Computed values

## Hf$_2$FeCo$_2$ in Immm
DFT (r2SCAN) results
electronic DOS in a window of about ±0.2 eV centered on the Fermi energy: 0.810 states/eV per atom
spin polarization near the Fermi level: -14.53 %
largest on-site spin moment: 2.536 Bohr magnetons

## Cr2NiIr5 in I4/mmm
DFT (PBEsol) results
atomic volume: 13.1 A^3/atom